Computed values

Within rev-vdW-DF2, CoCl2 adsorbed on Co/Si-terminated CoSi(100) precovered with 13.7 Si per nm² (1.17 nm² cell) (remark: it may split as it lands) is found to have a shortest interfacial Co–Si bond, adsorbate Co to surface Si of 2.25 angstrom, a shortest cobalt-cobalt bond from adsorbate to surface of 2.62 angstrom, a shortest interfacial Cl–Si bond, adsorbate Cl to surface Si of 2.21 angstrom and a longest Co-Cl bond length in the adsorbate of 2.53 angstrom.